Computed values

According to r2SCAN, RuNiAl2 in P4/mmm, No. 123 (under biaxial strain of +1% in the (100) plane) has a density of states N(E) averaged over approximately EF ± 0.2 eV of 0.213 states/eV per atom, a Fermi-surface average of vF of 6.602 10⁵ m/s, an energy difference ΔE with respect to the unstrained lattice of 3.051 meV atom⁻¹ and an average of the two in-plane principal stresses (tension taken as positive) of 3.970 GPa.
According to PBEsol, TbMnSb2 in P4/nmm, No. 129 has a density of states N(E) averaged over approximately EF ± 0.2 eV of 2.288 states/eV per atom, a spin polarization around the Fermi energy of -63.78 % and a highest spin moment of any atom of 5.800 μB.
According to LDA, YHg2Al2 in I4/mmm, No. 139 (lattice parameters set to YAu2Al2 values) has a density of states N(E) averaged over approximately EF ± 0.2 eV of 0.251 states/eV per atom.
According to r2SCAN, MnCo2In in Fm-3m, No. 225 has a density of states N(E) averaged over approximately EF ± 0.2 eV of 0.986 states/eV per atom, a Fermi-surface average of vF of 2.998 10⁵ m/s, a spin polarization around the Fermi energy of -56.95 % and a highest spin moment of any atom of 3.475 μB.